{"formula": "HoUSe₄ (holmium uranium selenide)", "sg": "C2/m", "xc": "r2SCAN+rVV10", "net magnetic moment excluding 4f moments [μB per formula unit]": 0.00}
{"formula": "PrB₄ (praseodymium boride)", "sg": "P4/mbm", "xc": "DFT-r2SCAN", "product of resistivity and electron mean free path along the least favourable axis [×10⁻¹⁶ Ω m²]": 49.0}